DFT results

When the 36 In atoms in a-InGaZnO (In:Ga:Zn = 3:1:2) (undefected host, quenched structure no. 2) is calculated with HSE06 on r2SCAN geometries (remark: such values missed their lab check, which had only other elements; a learned potential made the glass), the all-site mean magnitude of C_Q (e²qQ/h) for ¹¹⁵In is 204 MHz, the average magnitude of C_Q(¹¹⁵In) for the 17 In atoms bonded to 5 O is 234 MHz and the average magnitude of C_Q(¹¹⁵In) for the 18 In atoms bonded to 6 O is 174 MHz.